DFT results

Q: What does HSEsol give for MgCdSiS4 (#82)?
A: The theoretical VBM–CBM gap is 3.87 eV.

Task: estimate the r2SCANh result for RbLi3F4 (I-42m).
Answer: theoretical VBM–CBM gap 8.07 eV

Q: What does r2SCAN meta-GGA give for Ru3Sn (#223)?
A: The theoretical VBM–CBM gap is 0.00 eV.

Task: estimate the HSE06 hybrid DFT result for Cs2NaMoBr6 (#225).
Answer: theoretical VBM–CBM gap 3.12 eV

Task: estimate the DFT (PBE) result for FeNiSi2 (#4).
Answer: theoretical VBM–CBM gap 0.00 eV

Q: What does HSE06 hybrid DFT give for LiTaOF4 (#85)?
A: The theoretical VBM–CBM gap is 6.54 eV.

Task: estimate the HSE06 hybrid DFT result for LiLuMgTe3 (#160).
Answer: theoretical VBM–CBM gap 1.91 eV

Task: estimate the HSE06 hybrid DFT result for BaAg2SnSe4 (#23).
Answer: theoretical VBM–CBM gap 0.96 eV
In the lab, it shows a band gap of 1.42 eV (orthorhombic).

Q: What does DD-r2SCANH with spin-orbit coupling give for Rb2Ba(O2)2 (Ibam)?
A: The theoretical VBM–CBM gap is 6.52 eV.

Q: What does GW (G0W0@r2SCAN) give for NaBa2TcO6 (#225)?
A: The theoretical VBM–CBM gap is 2.69 eV.

Q: What does r2SCAN+U give for Mn3O2F2 (P-4m2)?
A: The theoretical VBM–CBM gap is 1.61 eV.

Q: What does DFT (PBEsol) give for Zr4Ta2N3 (P4mm)?
A: The theoretical VBM–CBM gap is 0.00 eV.

Q: What does DFT (PBE) give for Y2GeTe (#166)?
A: The theoretical VBM–CBM gap is 0.00 eV.

Q: What does r2SCAN+U give for Na2WTcO6 (#2)?
A: The theoretical VBM–CBM gap is 0.19 eV.

Q: What does DD-r2SCANH with spin-orbit coupling give for Sr2CaBr6 (Pnma)?
A: The theoretical VBM–CBM gap is 7.10 eV.

Task: estimate the r2SCAN+rVV10 result for bismuth orthoborate (#145).
Answer: theoretical VBM–CBM gap 3.33 eV

Task: estimate the HSE06 hybrid DFT result for CsCuHg2Se3 (P42/mmc).
Answer: theoretical VBM–CBM gap 0.00 eV

Q: What does HSE06+D3 give for vanadium phosphorus trisulfide (#12)?
A: The theoretical VBM–CBM gap is 2.77 eV.

Task: estimate the r2SCAN meta-GGA result for Pb3Zr2S3 (#187) (no spin).
Answer: theoretical VBM–CBM gap 0.00 eV

Q: What does G0W0 with spin-orbit coupling give for antimony telluride iodide (#186)?
A: The theoretical VBM–CBM gap is 0.86 eV.
Experimentally, SbTeI (phase not stated) has an optical gap of 1.28 eV (in the basal plane, E perpendicular to c).

Q: What does r2SCAN+rVV10 give for MnCoSi2 (#4)?
A: The theoretical VBM–CBM gap is 0.00 eV.

Q: What does r2SCAN meta-GGA give for NaB2AsO6 (I41/a)?
A: The theoretical VBM–CBM gap is 4.47 eV.

Task: estimate the r2SCAN meta-GGA result for Ca(BH4)2 (Cm).
Answer: theoretical VBM–CBM gap 5.53 eV

Q: What does r2SCAN meta-GGA give for Sc3SnB (Pm-3m)?
A: The theoretical VBM–CBM gap is 0.00 eV.